{"formula": "copper (Cu)", "sg": "Fm-3m, no. 225", "case": "O adatom on the (111) surface, 12.4 Å terraces separated by type-A steps on unreconstructed (557), one step-bound O for every 7.6 Å of step, each with 2 step-edge and 2 step-bottom Cu neighbors", "xc": "DFT (PBEsol)", "Δz above the unrelaxed step-edge atoms [Å]": -0.40, "lateral distance from the unrelaxed step edge (positive towards the lower terrace) [Å]": 1.27, "minimum O-Cu distance [Å]": 1.93}
{"formula": "ruthenium (Ru)", "sg": "P63/mmc, no. 194", "case": "H adatom on the (0001) surface, unreconstructed, with the B step (close-packed, with a triangular microfacet), on the vicinal (01-19) surface with terraces 10.5 Å wide on average, between A and B steps in turn, one H per 8.1 Å of step, with H at the step, in an hcp hollow, bonded to 1 Ru of the step's foot and 2 Ru of the terrace", "xc": "DFT (PBEsol)", "Δz above the unrelaxed step-edge atoms [Å]": -1.11, "lateral distance from the unrelaxed step edge (positive towards the lower terrace) [Å]": 2.41, "minimum H-Ru distance [Å]": 1.87}